First-principles data

1. Ta at the Σ13 (31-40)[0001] symmetric tilt grain boundary in hcp Ru, substituting for Ru 0.7 Å from the boundary plane, one solute atom per 0.83 nm²: DFT (r2SCAN) (remark: this method missed its lab check) segregation energy from a substitutional site in bulk Ru (negative if bound) -0.48 eV